DFT results

Crystal & Space group & Theory & Remark & Calculated VBM–CBM gap [eV] \\
\hline
Co$_{6}$Zn$_{3}$Si$_{2}$Ge & Cmmm, orthorhombic & DFT (PBEsol) & doubtful: it relaxed to a cell whose proportions differ from the given one's by over 8% & 0.00 \\